DFT results

We ran LDA on r2SCAN+rVV10 geometries on a shorted capacitor of tetragonal (P4mm) PbTiO3 (001) between Pt(001) electrodes (9 cation planes thick, ending in TiO2, fcc Pt strained to fit the film, abrupt single-domain model) (remark: the same calculation in HSE06 missed its lab check; the film is so thin that its interfaces distort its middle; a band edge is near the Fermi level in r2SCAN+rVV10, so carriers may spill into the film) and found that its n-type Schottky barrier with polarisation pointing away from the interface is 0.54 eV, its Φn (P pointing toward the interface) is -0.07 eV, its p-type SBH (polarization away from the interface) is 1.06 eV and its p-type SBH (polarization into the interface) is 1.67 eV. We ran RPBE on interstitial boron at the coincidence boundary between NiAl(110) and the Si-terminated (111) surface of 3C-SiC (one solute atom per 1.16 nm², matched at 10:14 surface cells, rotated by 10.9°, SiC strained by 1.4% and -0.6%) (remark: the same calculation in r2SCAN missed its lab check; an idealized interface, with no sites tried inside the SiC; a lower, rearranged form isn't counted; includes a transfer of charge that parted faces wouldn't have) and found that its Rice-Wang ΔW_sep per solute, solute retained on the cleaved SiC surface (< 0 embrittling) is -0.84 eV. When an O atom (bonded to 3 In and 1 Ga; to 3 In without the defect; 2.45 Å from the defect) at an O vacancy (charge +2; the missing O was bonded to 1 In, 1 Ga and 1 Zn; nearest metals Ga at 2.1 Å, In at 2.5 Å, Zn at 2.5 Å, In at 3.3 Å and Ga at 3.4 Å) in amorphous InGaZnO₄ with a low mass density of 4.75 g cm⁻³ is calculated with HSE06 on r2SCAN geometries (remark: such values missed their lab check; a learned potential made the glass), the electric quadrupole coupling constant C_Q of the O-17 nucleus is 2.22 MHz. When SiMeCl3 adsorbed on bare Ge(100), with buckled dimers (p(2×2)) (coverage 0.78 per nm², intact) is calculated with HSE06-D3//r2SCAN+rVV10 (remark: the same calculation in r2SCAN+rVV10 missed its lab check; at best metastable, as a reacted form is lower in r2SCAN+rVV10), the E_ads (negative for stable adsorption) is -0.67 eV. When a Cl(O) center in monoclinic zirconium oxide (charge +2, spin 1/2, on the O site with 3 Zr at a mean 2.09 Å, about C1 symmetry, nucleus: Cl with 2 O at 2.40 to 2.60 Å and 4 Zr at 2.45 to 2.95 Å, part of the defect, 2.4 Å from the atom with the most spin) is calculated with DFT-HSE06 (remark: this charge is never the stable one), the eQV_zz/h for ³⁵Cl is -19.1 MHz, the asymmetry parameter η is 0.47, the Voronoi spin population of the atom is 0.160 electrons, the spin-up minus spin-down s occupation in the atom's PAW sphere is 0.007 electrons, the PAW-sphere p spin population of the atom is 0.131 electrons and the atomic d spin population ρd (PAW sphere) is 0.003 electrons. We ran rev-vdW-DF2 on a 4-monolayer-thick MoSe₂ film with AbA BcB CaC BcB stacking order (sites lettered from the bottom, anions in capitals) (remark: not checked against measurements) and found that its interlayer distance between the facing atomic planes of layers 1 and 2 from the bottom is 3.153 angstrom, its interlayer distance between the facing atomic planes of layers 2 and 3 from the bottom is 3.154 angstrom and its interlayer distance between the facing atomic planes of layers 3 and 4 from the bottom is 3.153 angstrom. When monolayer WSSe (Se-W-S from bottom to top) on monolayer WSe₂ with AbA CbC stacking (sites lettered from the bottom, anions in capitals, strained to a common lattice) is calculated with rev-vdW-DF2 with spin-orbit coupling (remark: not checked against measurements), the E_VBM(K) − E_vac (top side) is -5.761 eV, the layer 1 contribution to the VBM (layers counted from the bottom) is 99 %, the layer 2 contribution to the VBM (layers counted from the bottom) is 1 %, the conduction band edge Ec at 0.55 of the Γ–K distance from the zone center, relative to the vacuum level on the upper side is -4.600 eV, the share of the CBM partial charge density in layer 1 from the bottom is 80 % and the share of the CBM partial charge density in layer 2 from the bottom is 20 %. We ran DFT-r2SCAN on a Ga atom (neighbours O at 1.81, 1.83, 1.83 and 1.86 Å; nearest metal Zn at 3.07 Å; 4.37 Å from the defect) at an O vacancy (charge +1; the missing O was bonded to 2 Ga and 1 Zn; nearest metals Zn at 1.8 Å, Ga at 1.8 Å, Ga at 2.3 Å, Zn at 3.5 Å and In at 3.6 Å) in amorphous In-Ga-Zn oxide (In:Ga:Zn = 1:4:1) (remark: not checked against measurements; a learned potential made the glass; this method's Ga and In couplings were 30 to 70% too small in two measured radicals; the isotropic part lacks core polarization; this form is never the stable one in HSE06) and found that its ⁶⁹Ga isotropic HFC constant is 59.7 MHz, its ⁶⁹Ga principal hyperfine coupling (smallest in magnitude) is 56.7 MHz, its intermediate-magnitude ⁶⁹Ga A-tensor principal component is 57.0 MHz and its gallium-69 principal hyperfine parameter A of largest magnitude is 65.2 MHz. We ran B2GP-PLYP-D3(BJ)//ωB97X-D3(BJ) on dissociative electron attachment to gas-phase CFCl₂I yielding CFClI⁻ + Cl (remark: not checked against measurements) and found that its reaction threshold energy from thermochemistry at 0 K is 0.84 eV. We ran rev-vdW-DF2 on the elementary step CH₂CHCH₂* + O* → CH₂CHCH* + OH* on Ni(111) (remark: not checked against measurements) and found that its reaction energy relative to isolated adsorbed species, without coadsorbate interactions is 0.22 eV. When a free-standing TiO₂(110) thin film (rutile, P42/mnm, 4 cation layers) (2×1 cell, with 4 H2O taken up on each face per 38 Å² cell) is calculated with r2SCAN+rVV10 (remark: this method missed its lab check), the γ_surf (mean of both faces, relative to the crystal and free H2O at 0 K) is -0.7 J/m2 and the adsorption energy per H₂O relative to the bare film (negative if favorable) is -0.919 eV. We ran DFT-r2SCAN on a Ga(Si) center in alpha-quartz silicon dioxide (space group P3₂21) (in its lowest form at each charge) (remark: not checked against measurements) and found that its relaxation volume ΔV_rel of the -1 charge state, Fermi energy at the valence band edge is 9.4 Å^3, its defect relaxation volume in charge state -1 at EF = E_CBM is -5.5 Å^3, its dE_f/dε_∥ ((001) biaxial strain, tension positive, charge state -1, EF = E_VBM) is -46 meV/%, its lowest slope of formation energy vs. tensile strain among defect orientations, uniaxial stress along [100], charge -1, Fermi level at the valence band maximum is -28 meV/% and its max. dE_f/dε over orientations (uniaxial stress ∥ [100], tensile ε > 0, q = -1, EF = E_VBM) is -2 meV/%. When the aqueous cleavage of the Si-N bond of Si(CH2SiH3)(OH)2-NHSiH3 (a cluster model of SiCN) by water (3 further explicit waters, in pure water, direct path with no adduct) is calculated with LC-ωPBE-D3(BJ)/SMD//B3LYP-D4 (remark: this method missed its lab check), the Gibbs free energy of association of the separated reactants into the reactant complex at 25 °C is 15.3 kJ mol⁻¹, the Gibbs free energy of the transition state (Si–O formation, Si–N cleavage, 3 H transfers) relative to the separated reactants at 25 °C is 95.5 kJ mol⁻¹ and the ΔG(separated reactants → product complex) at 25 °C is -16.9 kJ mol⁻¹. We ran CCSD(T)//ωB97X-D3(BJ) on the gas-phase ion-pair formation e⁻ + MgBr2 → MgBr⁺ + Br⁻ + e⁻ (remark: not checked against measurements) and found that its reaction threshold energy from thermochemistry at 0 K is 8.45 eV. When ZnO with 8.33% cation-site Ca doping in the layered-hexagonal (h-BN-type) phase, layers held planar (stress-free, one quasi-random Zn44Ca4O48 cell) is calculated with r2SCAN+rVV10, the average volume per cation is 23.12 Å^3 and the c/a is 1.295. We ran DFT-r2SCAN on a N(O)-N(O) pair in tetragonal germanium oxide (charge +2) and found that its Bader partial charge q on one oxygen atom lying 2.6 Å from the defect center is -1.30 e, its Bader partial charge q on one oxygen atom lying 2.7 Å from the defect center is -1.29 e, its Bader partial charge q on one germanium atom lying 2.9 Å from the defect center is 2.52 e, its average Bader charge of 3 O atoms 3.2 Å from the defect center is -1.28 e, its Bader partial charge q on one germanium atom lying 3.2 Å from the defect center is 2.52 e and its Bader partial charge q on one oxygen atom lying 3.5 Å from the defect center is -1.27 e.